Simulation summary

Calculations on Pt/Rh(111) under +0.5% strain at 180 °C and 10000 Pa with RPBE (remark: counted from water less hydrogen) yield a ΔE(O*) of 1.98 eV. With VASP (RPBE), we obtain for the Os(0001)-supported Cu₃Re overlayer (applied strain −1.5%, 25 °C, 10000 Pa) (remark: counted from water less hydrogen) a ΔE(O*) of -0.43 eV. With VASP (RPBE), we obtain for the Au(111)-supported Au₃Ag overlayer (applied strain +2%, 300 °C, 100 Pa) (remark: counted from water less hydrogen) a ΔE(O*) of 2.32 eV. Calculations on Ir3Ru/Ru(0001), 160 °C, 10000 Pa with our DFT code (PBE) (remark: counted from water less hydrogen) yield a ΔE(O*) of 0.78 eV. With VASP (RPBE), we obtain for the −1.5% strained Pt/Ir/Ru(0001) surface at a temperature of 300 °C and a pressure of 10000 Pa (remark: counted from water less hydrogen) a ΔE(O*) of 2.11 eV. Calculations on the Rh(111) surface at a temperature of 250 °C and a pressure of 100 Pa with our DFT code (PBE) (remark: counted from water less hydrogen) yield a ΔE(O*) of 0.68 eV. With VASP (RPBE), we obtain for the Os₃Re/Re/Ru(0001) surface (T = 400 °C, p = 100 Pa) (remark: counted from water less hydrogen) a ΔE(O*) of -0.39 eV. With our DFT code (PBE), we obtain for Os3Pt/Os(0001), 300 °C, 100 Pa (remark: counted from water less hydrogen) a ΔE(O*) of -0.23 eV. With VASP (RPBE), we obtain for the Ru(0001)-supported Pt₃In overlayer (applied strain −1%, 160 °C, 10000 Pa) (remark: counted from water less hydrogen) a ΔE(O*) of 1.93 eV. With our DFT code (PBE), we obtain for Ir/Ru(0001) with an interlayer of Re (80 °C, 100 Pa) (remark: counted from water less hydrogen) a ΔE(O*) of 1.42 eV. Calculations on the osmium (0001) facet at a temperature of 38 °C, a pressure of 100 Pa and a strain of +2% with RPBE (remark: counted from water less hydrogen) yield a ΔE(O*) of -0.20 eV. Calculations on the platinum (111) facet at a temperature of 250 °C, a pressure of 100 Pa and a strain of +2% with VASP (RPBE) (remark: counted from water less hydrogen) yield a ΔE(O*) of 1.14 eV. Calculations on Pt-covered Ag(111) held at 100 °C under 100 Pa with our DFT code (PBE) (remark: counted from water less hydrogen) yield a ΔE(O*) of 0.88 eV. Calculations on Cu-covered Rh(111) held at 250 °C under 100 Pa with our DFT code (PBE) (remark: counted from water less hydrogen) yield a ΔE(O*) of 0.65 eV. Calculations on Os₃Au on the Os(0001) substrate at a temperature of 225 °C and a pressure of 1000 Pa with RPBE (remark: counted from water less hydrogen) yield a ΔE(O*) of -0.30 eV. Calculations on the gold (111) facet at a temperature of 300 °C, a pressure of 100 Pa and a strain of +2% with VASP (RPBE) (remark: counted from water less hydrogen) yield a ΔE(O*) of 2.42 eV. With RPBE, we obtain for Au3In/Ag(111), 250 °C, 1 Pa (remark: counted from water less hydrogen) a ΔE(O*) of 2.00 eV.